DFT results

DD-PBE0 on HSE06 geometries gives Fe on Ga's site next to S on N's site in wurtzite GaN (P63mc) (charge +1, spin 5/2, about C3v symmetry, nucleus: Ga with 4 N at 1.94 to 1.96 Å, 3.23 Å from the atom with the most spin, mean of 6 alike) a quadrupole coupling eQVzz/h of ⁶⁹Ga of -5.43 MHz and a net spin on the atom (in its Voronoi cell) of 0.011 electrons.